| Crystal | Space group | System | Functional | Result |
|---|---|---|---|---|
| HfZrO4 | P-1 | holes | HSE06 + SOC | Seebeck coefficient S at T = 900 K and doping concentration 1e+18 cm⁻³ 786 μV/K; Seebeck coefficient S at T = 900 K and doping concentration 1e+19 cm⁻³ 588 μV/K; Seebeck coefficient S at T = 900 K and doping concentration 1e+20 cm⁻³ 390 μV/K; Seebeck coefficient S at T = 900 K and doping concentration 1e+21 cm⁻³ 193 μV/K |
| CaFe2Si4O12 | C2 | 300 K | r2SCAN+U | κ_lat (a axis) 5.0 W/(m K); κ_ph ∥ b 4.7 W/(m K); lattice part of the thermal conductivity along c 6.7 W/(m K) |
| ZnVO3 | Pnma | - | r2SCAN+U | phonon contribution to the Helmholtz free energy (T = 50 K) 65 meV/atom; phonon contribution to the Helmholtz free energy (T = 100 K) 64 meV/atom; phonon contribution to the Helmholtz free energy (T = 200 K) 55 meV/atom; phonon contribution to the Helmholtz free energy (T = 298 K) 40 meV/atom; phonon contribution to the Helmholtz free energy (T = 600 K) -45 meV/atom; phonon contribution to the Helmholtz free energy (T = 1000 K) -213 meV/atom |
| MgMn3O7 | R-3 | 600 K | r2SCAN+U | κ_lat (a axis) 20 W/(m K); κ_ph ∥ b 20 W/(m K); lattice part of the thermal conductivity along c 4.8 W/(m K) |
| AuGeSiP3 | Cm | - | HSE06 + SOC | intrinsic carrier concentration at 300 K 9.7e+18 per cm³; intrinsic carrier concentration at 600 K 3.9e+19 per cm³; intrinsic carrier concentration at 900 K 8.5e+19 per cm³ |
| Cu3PO4 | P-3m1 | - | DFT (r2SCAN) | wavenumber of the most intense infrared band 995 cm^-1; maximum IR mode intensity 3014 km/mol; ΣI_IR 4635 km/mol; highest polar longitudinal optical phonon frequency 1084 cm^-1 |
| Rb2PdSe2 | Immm | - | r2SCAN+rVV10 | root-mean-square displacement of rubidium atoms along a at 298 K 0.141 Å; rms displacement of Rb along the b axis at 298 K 0.145 Å; Rb c-axis RMS displacement at 298 K 0.137 Å; root-mean-square displacement of palladium atoms along a at 298 K 0.087 Å; rms displacement of Pd along the b axis at 298 K 0.097 Å; Pd c-axis RMS displacement at 298 K 0.119 Å |
| CoSiF6 (cobalt silicofluoride) | R-3 | - | r2SCAN+U | 1D u_rms(Co) at 0 K 0.042 Å; 1D u_rms(Si) at 0 K 0.042 Å; 1D u_rms(F) at 0 K 0.060 Å |